DFT results

| Compound | Symmetry | Theory | Electrons per atom (filled shells, Sc 3d) | Band centre from the Fermi level (filled shells, Sc 3d) [eV] | Electrons per atom (filled shells, As 4s) | Band centre from the Fermi level (filled shells, As 4s) [eV] | Electrons per atom (filled shells, As 4p) | Band centre from the Fermi level (filled shells, As 4p) [eV] |
|---|---|---|---|---|---|---|---|---|
| Ca$_{2}$Sc$_{4}$As$_{3}$O$_{2}$ | I4/mmm | r2SCAN | 1.7 | -3.13 | 1.6 | -11.69 | 4.4 | -3.59 |